Computed values

Formula, Space group, System, Functional, Remark, Result, measured
monoclinic silver carbonate, -, "carbon-site cobalt, 1/6 substitution", r²SCAN, -, lattice constant a 3.234 Å; lattice constant b 9.851 Å; lattice constant c 4.887 Å; mean distance from the doped site to its 3 nearest neighbours 1.765 Å; change in volume per atom 3.444 %, -
Ta2CrCo3, "R-3m, #166", "cobalt-site manganese, 1/12 substitution", r²SCAN, -, lattice constant a 4.814 Å; lattice constant c 11.36 Å; mean distance from the doped site to its 6 nearest neighbours 2.372 Å; change in volume per atom 0.236 %, -
Sc2Rh5B2Ge, "P4/mbm, #127", "scandium-site zirconium, 1/8 substitution", r²SCAN, -, lattice constant a 9.130 Å; lattice constant c 3.164 Å; mean distance from the doped site to its 17 nearest neighbours 2.927 Å; change in volume per atom 0.349 %, -
Ga3AlP2Sb2, "Pm, #6", "gallium-site magnesium (site 3 of 3), 1/12 substitution", r²SCAN, -, lattice constant a 6.754 Å; lattice constant b 4.047 Å; lattice constant c 7.161 Å; mean distance from the doped site to its 4 nearest neighbours 2.605 Å; change in volume per atom 0.737 %, -
ScCuSe2, "P-3m1, #164", -, r²SCAN, -, lattice constant a 3.809 Å; lattice constant c 6.146 Å; density 5.730 g/cm³; mean distance to the nearest neighbour 2.667 Å; mean distance from Cu to its 6 nearest neighbours 2.650 Å, "ScCuSe2 (trigonal, P-3): density 5.39 g/cm³ (X-ray)"
bcc chromium, -, "lutetium at a substitutional site, 1/32 substitution", r²SCAN, -, lattice constant a 2.856 Å; mean distance from the doped site to its 8 nearest neighbours 2.589 Å; change in volume per atom 2.863 %, -
Co2Al5, "P63/mmc, #194", -, r²SCAN, -, lattice constant a 7.612 Å; lattice constant c 7.521 Å, "a = 7.66, c = 7.59 Å (D8_11 (Co2Al5 type))"
BiSb3Se4Te2, "Cm, #8", -, HSE06+D3, -, lattice constant a 20.24 Å; lattice constant b 4.109 Å; lattice constant c 7.172 Å; density 6.425 g/cm³; mean distance to the nearest neighbour 2.798 Å; β of the conventional cell 96.91 °, -
Ta3CrC4, "P4/mmm, #123", "chromium-site molybdenum, 1/4 substitution", PBEsol, -, lattice constant a 3.109 Å; lattice constant c 8.737 Å; mean distance from the doped site to its 6 nearest neighbours 2.218 Å; change in volume per atom 0.601 %, -
IrSn, P-3m1, "Ge substituting for Ir, 1 in 18", r²SCAN, -, lattice constant a 4.049 Å; lattice constant c 5.529 Å; mean distance from the doped site to its 8 nearest neighbours 2.795 Å; change in volume per atom 1.083 %, -
HfPt3Se5Te3, "P3m1, #156", "selenium-site arsenic (site 4 of 5), 1/15 substitution", r2SCAN+D3(BJ), -, lattice constant a 3.824 Å; lattice constant c 22.18 Å; mean distance from the doped site to its 3 nearest neighbours 2.498 Å; change in volume per atom -0.514 %, -
Nb (niobium), -, "zinc at a substitutional site, 1/32 substitution", r²SCAN, -, lattice constant a 3.297 Å; mean distance from the doped site to its 8 nearest neighbours 2.843 Å; change in volume per atom -0.703 %, -
CuNb2O6 (copper niobate), "P-1, #2", "copper-site iron, 1/4 substitution", r²SCAN, not the ground state, lattice constant a 3.809 Å; lattice constant b 5.235 Å; lattice constant c 6.556 Å; mean distance from the doped site to its 4 nearest neighbours 2.006 Å; change in volume per atom -1.326 %, -
Nb3Si2, "P4/mbm, #127", "niobium-site iridium (6-fold site), 16.7% Ir doping", r²SCAN, -, lattice constant a 6.691 Å; lattice constant c 3.484 Å; mean distance from the doped site to its 6 nearest neighbours 2.525 Å; change in volume per atom -1.907 %, -
CaY3, -, "slab model of the (0001) surface, approximately 11 Å in thickness, {0001}-oriented with respect to the parent hexagonal axes", PBEsol, -, lattice constant a 7.266 Å; mean distance to the nearest neighbour 3.476 Å; height between the outermost atoms 8.800 Å, -
BN (boron nitride), "P-6m2, #187", -, r2SCAN+rVV10, -, lattice constant a 2.500 Å; lattice constant c 6.507 Å, "a = 2.504, c = 6.674 Å (α-BN, graphite type)"